DFT results

compound & case & method & remark & molecular adsorption energy (negative if bound) [eV] \\
\hline
a-SiO2 slab with 4.1 surface OH per nm² & dimethylbis(methylcyclopentadienyl)hafnium adsorbed on a full inhibitor layer of (dimethylamino)trimethylsilane (bound by SiMe3(NMe2) + H* → SiC3H9* + C2H7N; 2.8 per nm²), 1.45 nm² periodic slab model & optB88-vdW//r²SCAN+rVV10 & not checked against measurements; one patch of a glass that a learned potential made; the slab has a lower form & -0.88 \\
bare Cu(111) & butanethiol adsorbed, 0.88 nm² cell & rev-vdW-DF2//r²SCAN+rVV10 & this method missed its lab check on desorption & -0.90 \\
amorphous Si3N4 surface with 4.3 NH2 nm⁻² and 4.3 NH nm⁻² & trimethoxy(propyl)silane adsorbed, 1.16 nm² periodic slab model & optB88-vdW//r²SCAN+rVV10 & not checked against measurements; one patch of a glass that a learned potential made; the slab has a lower form & -1.10 \\
a-Al2O3 slab with 7.2 surface OH per nm² & MoOCl4 adsorbed on a full inhibitor layer of acetylacetone (enol) (bound by Hacac + OH* → C5H7O2* + H2O; 3.6 per nm²), 1.11 nm² periodic slab model & optB88-vdW//r²SCAN+rVV10 & not checked against measurements; one patch of a glass that a learned potential made; the adsorbed precursor is ionized, so this holds only at about one per cell; the slab has a lower form & -1.06 \\